Calculated properties

HfTiMn2 [P4/mmm, tetragonal] by r2SCAN -> D(E_F) 1.12 per eV per atom
Ba2PtZn6 [P-3m1, trigonal] by r2SCAN -> D(E_F) 0.54 per eV per atom